- Cs2KIrF6 (110) surface in Fm-3m, 6.4 Å film: PET-MAD-S 1.6 (machine-learned potential) surface energy σ 0.43 J/m^2
- La8PdSn2 (001) surface in C2/m, 19.3 Å film: SG4 (remark: doubtful: it includes the strain energy of another functional's geometry) surface energy σ 0.97 J/m^2
- PtCu3Zn (001) surface in C2/m, 16.5 Å film: PBEsol surface energy σ 1.53 J/m^2
- HfZrGe2 (010) surface in Pmc21, 16.0 Å film: r2SCAN+D3(BJ) surface energy σ 2.52 J/m^2
- KInSbH (11-20) surface in R3m, 9.1 Å film: PBEsol surface energy σ 0.40 J/m^2
- YRuSi in P4/nmm, (100) surface, 10.4 Å film: PBEsol surface energy σ 1.89 J/m^2
- Zr4NbC4 (001) surface in I4/m, 7.0 Å film: HSE06 (remark: doubtful: it includes the strain energy of another functional's geometry) surface energy σ 1.74 J/m^2
- FrLiZnPo2 in I-4m2, (100) surface, 4.6 Å film: r2SCAN+D3(BJ)-ATM (remark: doubtful: it includes the strain energy of another functional's geometry) surface energy σ 0.31 J/m^2
- Mg2Y3Au2AgIn (110) surface in Amm2, 5.8 Å film: optPBE-vdW (remark: doubtful: it includes the strain energy of another functional's geometry) surface energy σ 1.20 J/m^2
- Sr2VN3 (001) surface in C2/c, 12.2 Å film: PET-OMAD-S (machine-learned potential) surface energy σ 1.00 J/m^2
- double perovskite La2ZnIrO6 (010) surface, 11.5 Å film: PET-OMat-S (machine-learned potential) surface energy σ 1.10 J/m^2
- Sc8AgGa2 (110) surface in C2/m, 4.4 Å film: r2SCAN surface energy σ 1.22 J/m^2
- Al3BN2P2 (11-20) surface in P3m1, 6.6 Å film: PBEsol surface energy σ 0.73 J/m^2
- Cd2GeSe4 (101) surface in I-42m, 10.5 Å film: r2SCAN+rVV10 (remark: doubtful: it includes the strain energy of another functional's geometry) surface energy σ 0.37 J/m^2
- Hf8Sn (100) surface in I4/mmm, 9.5 Å film: HSE06 (remark: doubtful: it includes the strain energy of another functional's geometry) surface energy σ 2.15 J/m^2
- Zr2Co2Al (010) surface in Immm, 13.0 Å film: HISS (remark: doubtful: it includes the strain energy of another functional's geometry) surface energy σ 2.25 J/m^2